cubic perovskite SrCuO3 (1 0 0) surface by DFT-r2SCAN -> electron work function 5.82 eV